| Compound | Space group | Functional | Result |
|---|---|---|---|
| Ba2LaMnSe5 | Cmc21 | HSE06 hybrid DFT | computed Eg^dir 0.77 eV |
| rhombohedral sodium yttrium uranium sulfide Na₄Y₃US₈ | R3̄m | r2SCAN shifted to the HSE06 gap | ordinary index no at 589 nm (E ⊥ c) 1.93; refractive index nc at 589 nm 2.12 |
| monoclinic thallium rhodium plutonium oxide Tl₂Rh₂PuO₆ | C2/m | r2SCAN meta-GGA | total magnetic moment per atom 0.00 Bohr magnetons per atom |
| hedyphane (Ca₂Pb₃(AsO₄)₃Cl) | - | r2SCAN meta-GGA | nearest-neighbour As–O distance 1.68 angstrom; nearest-neighbour Pb–O distance 2.38 angstrom; nearest-neighbour Ca–O distance 2.42 angstrom; nearest-neighbour Pb–Cl distance 3.11 angstrom |
| monoclinic intermetallic RhInSn₃ | C2/m | r2SCAN meta-GGA | shear modulus G 33.4 GPa; tensile modulus 87.6 GPa; Poisson ratio 0.31; mass per unit volume 8.07 g/cm³; bulk modulus under hydrostatic loading 77.9 GPa; universal elastic anisotropy (AU) 0.50 |
| orthorhombic intermetallic PdPt₅Ga₂ | Pbam | r2SCAN meta-GGA | density of states at the Fermi level with spin-orbit coupling 0.65 per eV per atom |
| orthorhombic intermetallic LaRhZn₂ | Pmmn | r2SCAN meta-GGA | volume per atom 19.4 A^3/atom |
| NbVNi6 | Pmm2 | r2SCAN meta-GGA | formation enthalpy -0.24 eV atom⁻¹ |